Computed values

## Cd₂GeSe₄ (No. 121)
DFT (PBEsol) results
remark: without LO-TO splitting
ω_max(Γ): 277 cm^-1

## CdZnO₂(010) slab (No. 33), 3.4 Å thick
HSE06 hybrid DFT results
calculated band gap E_g: 3.21 eV

## InGa2B2As5 (R3m), Al substituting for B (site 2 of 2), 1 in 8
r2SCAN meta-GGA results
substitution energy: -2.12 eV

## BaCa₆ (No. 148)
DFT (PBEsol) results
average volume per atom: 42.4 Å³ per atom